First-principles data

| compound | symmetry | experiment | theory | result |
|---|---|---|---|---|
| YPdPt₄ | F-43m | - | r2SCAN meta-GGA | ρ 15.39 g/cm³; energy relative to the most stable decomposition products -25 meV atom⁻¹; density of states at the Fermi level 0.57 per eV per atom |
| Co₇Ge₃ | C2/m | - | r2SCAN meta-GGA | ρ 9.09 g/cm³; energy relative to the most stable decomposition products 75 meV atom⁻¹; E_coh 4.46 eV atom⁻¹; density of states at the Fermi level 0.51 per eV per atom |
| NaNi₄H₈ | C2/m | - | r2SCAN meta-GGA | ρ 3.60 g/cm³; energy relative to the most stable decomposition products 3 meV atom⁻¹; E_coh 3.05 eV atom⁻¹; density of states at the Fermi level 0.21 per eV per atom |
| Zn₂GeS₄ | I-42m | - | r2SCAN meta-GGA | ρ 3.70 g/cm³; energy relative to the most stable decomposition products 7 meV atom⁻¹; E_coh 3.37 eV atom⁻¹ |
| Ho₂AlS | Cmcm | - | r2SCAN+rVV10 | ρ 7.29 g/cm³; energy relative to the most stable decomposition products 12 meV atom⁻¹; density of states at the Fermi level 0.40 per eV per atom |
| ω-tungsten diboride | - | WB2 (hexagonal): density 12.75 g/cm³ | r2SCAN meta-GGA | ρ 12.45 g/cm³; energy relative to the most stable decomposition products 34 meV atom⁻¹; E_coh 7.12 eV atom⁻¹; density of states at the Fermi level 0.25 per eV per atom |
| silver sulphite (Ag₂SO₃) | P2₁/c | density 5.4 g/cm³ | r2SCAN+rVV10 | ρ 5.75 g/cm³; energy relative to the most stable decomposition products 103 meV atom⁻¹; E_coh 3.81 eV atom⁻¹ |
| Ta₂Se₂S | P2₁/m | - | r2SCAN meta-GGA | ρ 9.33 g/cm³; energy relative to the most stable decomposition products 28 meV atom⁻¹; E_coh 5.74 eV atom⁻¹; density of states at the Fermi level 0.45 per eV per atom |
| SrY₂Se₄ | Pnma | density 5 g/cm³ (CaFe2O4 type, X-ray density) | r2SCAN+rVV10 | ρ 5.00 g/cm³; energy relative to the most stable decomposition products -34 meV atom⁻¹; E_coh 5.34 eV atom⁻¹ |
| Hf₆NiAl₂ | P-62m | - | r2SCAN meta-GGA | ρ 11.22 g/cm³; energy relative to the most stable decomposition products -25 meV atom⁻¹; E_coh 5.92 eV atom⁻¹; density of states at the Fermi level 0.80 per eV per atom |
| Ba₂ZnAs₂ | Ibam | - | r2SCAN+rVV10 | ρ 5.39 g/cm³; energy relative to the most stable decomposition products -57 meV atom⁻¹; E_coh 3.62 eV atom⁻¹ |
| InSb(P₂O₇)₂ | Pna2₁ | - | r2SCAN meta-GGA | ρ 3.78 g/cm³; energy relative to the most stable decomposition products -3 meV atom⁻¹; E_coh 5.08 eV atom⁻¹ |
| barium nickel fluoride (BaNiF₄) | Cmc2₁ | - | r2SCAN+U | ρ 5.16 g/cm³; energy relative to the most stable decomposition products 2 meV atom⁻¹ |
| MgRuO₄ | P2/c | - | r2SCAN meta-GGA | ρ 4.89 g/cm³; energy relative to the most stable decomposition products 43 meV atom⁻¹; E_coh 4.83 eV atom⁻¹ |
| GdNiAl | P-62m | - | r2SCAN meta-GGA | ρ 7.35 g/cm³; energy relative to the most stable decomposition products 6 meV atom⁻¹; E_coh 4.63 eV atom⁻¹; density of states at the Fermi level 0.62 per eV per atom |
| Cd₂ZnSe₂S | Cmc2₁ | - | r2SCAN meta-GGA | ρ 5.24 g/cm³; energy relative to the most stable decomposition products 23 meV atom⁻¹; E_coh 2.75 eV atom⁻¹ |
| Cd(VO)₂(PO₄)₂ | Fdd2 | - | r2SCAN+U | ρ 4.41 g/cm³; energy relative to the most stable decomposition products -12 meV atom⁻¹ |
| Sr₄CaSi₃ | I4/mcm | - | r2SCAN meta-GGA | ρ 3.14 g/cm³; energy relative to the most stable decomposition products 10 meV atom⁻¹; E_coh 3.41 eV atom⁻¹; density of states at the Fermi level 0.15 per eV per atom |
| CuTi₂O₅ | C2/c | - | r2SCAN+U | ρ 4.68 g/cm³; energy relative to the most stable decomposition products 57 meV atom⁻¹ |
| silver tungsten sulfide (Ag₂WS₄) | I-42m | - | vdW-DF-cx | ρ 5.33 g/cm³; energy relative to the most stable decomposition products 145 meV atom⁻¹ |
| ordered Sn₀.₇₅Ge₀.₂₅O₂ | P3₂21 | - | r2SCAN meta-GGA | ρ 4.88 g/cm³; energy relative to the most stable decomposition products 323 meV atom⁻¹; E_coh 4.57 eV atom⁻¹ |
| Cu2Ga2Te3S | Fmm2 | - | r2SCAN+rVV10 | ρ 5.76 g/cm³; energy relative to the most stable decomposition products 38 meV atom⁻¹; E_coh 3.48 eV atom⁻¹ |
| BiMnO3 | Pnma | BiMnO3 (perovskite): density 8.43 g/cm³ (from unit-cell volume) | r2SCAN meta-GGA | ρ 8.73 g/cm³; E_coh 4.47 eV atom⁻¹; density of states at the Fermi level 0.14 per eV per atom |
| RhSnS | P2₁/c | - | optB88-vdW | ρ 7.31 g/cm³; energy relative to the most stable decomposition products -17 meV atom⁻¹ |